First-principles data

orpiment (As2S3), two-dimensional (2D) nanosheet, 2-layer by DFT (LDA) → conduction band minimum below the vacuum level 4.11 eV
HgCdTe2 in R3m, (11-20) slab, 9.4 Å thick film by DFT (PBEsol) → conduction band minimum below the vacuum level 4.18 eV
Sr3P4 in Fdd2, (010) surface, 8.6 Å film by PBE0@PBE → conduction band minimum below the vacuum level 1.51 eV
alpha-Ga2O3 in R-3c, (0001) surface, 4.5 Å film by DFT (LDA) → conduction band minimum below the vacuum level 4.19 eV [observed: Ga2O3 (β): electron affinity 4 eV (bulk)]
Cd2SnO4 in Pbam, (010) surface, 10.0 Å film by DFT (PBEsol) → conduction band minimum below the vacuum level 5.27 eV
In3P2As in P3m1, (11-20) surface, 4.2 Å film by DFT (r2SCAN) → conduction band minimum below the vacuum level 3.50 eV
AlYN2 in P3m1, (11-20) slab, 8.6 Å thick film by PBE0@PBE → conduction band minimum below the vacuum level 1.48 eV
Al2CS in P3m1, (11-20) slab, 5.2 Å thick film by DFT (PBE) → conduction band minimum below the vacuum level 3.71 eV
cubic AlSb, (110) slab, 13.1 Å thick film by DFT (PBEsol) → conduction band minimum below the vacuum level 4.29 eV [observed: electron affinity 3.65 eV (single crystal, (110) face, photoelectric threshold minus gap)]
rutile TiO2, (101) slab, 9.9 Å thick film by PBE+U → conduction band minimum below the vacuum level 4.00 eV [observed: TiO2 (rutile, P42/mnm): electron affinity 4 eV]
RbCsSe in P4/nmm, (100) slab, 8.6 Å thick film by DFT (PBEsol) → conduction band minimum below the vacuum level 1.78 eV
ZnMg4O5 in C2/m, (100) slab, 4.3 Å thick film by SCAN → conduction band minimum below the vacuum level 3.76 eV
SnSSe in P63mc, two-dimensional (2D) nanosheet, 1L by HSE06@PBE (remark: doubtful) → conduction band minimum below the vacuum level 5.18 eV
Zn2SeTe in R3m, (11-20) slab, 6.3 Å thick film by DFT (LDA) → conduction band minimum below the vacuum level 3.89 eV
Nb2AsP in Imm2, (010) slab, 3.4 Å thick film by DFT (PBEsol) → conduction band minimum below the vacuum level 4.86 eV
InScN2, (110)-oriented film, t_film ≈ 9 Å, surface ∥ parent {100}_cubic, outermost Sc → Al by DFT (PBEsol) → conduction band minimum below the vacuum level 4.19 eV
BN, two-dimensional (2D) nanosheet by DFT (LDA) → conduction band minimum below the vacuum level 1.47 eV
Al2InP3 in Cmc21, (100) slab, 12.0 Å thick film by HSE06@PBE → conduction band minimum below the vacuum level 3.67 eV
RbO in Immm, (100) slab, 10.4 Å thick film by DFT (PBE) → conduction band minimum below the vacuum level 1.10 eV
AlP, (110)-oriented film, thickness ≈ 10 Å by DFT (r2SCAN) → conduction band minimum below the vacuum level 4.70 eV
P, two-dimensional (2D) nanosheet by HSE06@PBE → conduction band minimum below the vacuum level 3.98 eV
InGa2AlP4 in Cm, (010) surface, 3.9 Å film by DFT (r2SCAN) → conduction band minimum below the vacuum level 3.69 eV
InGaSSe in R3m, sheet, 3 layers by PBE+D3 (remark: doubtful) → conduction band minimum below the vacuum level 4.05 eV
NaCl-type LiH, (110) slab, 4.2 Å thick film by DFT (PBE) → conduction band minimum below the vacuum level 1.36 eV